Task: estimate the r2SCAN meta-GGA result for MgTi5Pt6 [Immm].
Answer: field gradient Vzz (Mg) -0.23 ×10²¹ V/m², field gradient's asymmetry (Mg) 0.54, quadrupole coupling size (Mg) 1.11 MHz and highest NQR line (Mg) 0.316 MHz

Q: What does r2SCAN meta-GGA give for YMg2ZnSn2 [Pmc21]?
A: The interband ε2 (3 eV) is 18 and the interband ε2 (5 eV) is 5.7.

Q: What does HSE06 hybrid DFT give for orthorhombic LiSrLa3MnO8 [Amm2, No. 38]?
A: The calculated least direct gap is 3.61 eV.

Q: What does r2SCAN meta-GGA give for rhombohedral Rb2Sr(TeO3)2 [R-3m, No. 166]?
A: The volume is 20.6 Å³/atom.